Calculated properties

At the PET-OMat-S (machine-learned potential) level, the (110) surface of RuFeAl2 (Fm-3m) (4.1 Å film) shows a surface energy γ of 1.89 J/m².
At the DFT-r2SCAN level, the (010) surface of Sc6GeTe5 (C2/m) (6.1 Å film) shows a surface energy γ of 0.66 J/m².